Calculated properties

Task: estimate the PBEsol result for CrCoAl₂ [P4/mmm].
Answer: largest atomic moment 2.39 μB, magnetisation 0.09 T, size of the spin polarisation at Fermi level 19 % and lead of parallel spins over the best other order -69 meV per magnetic atom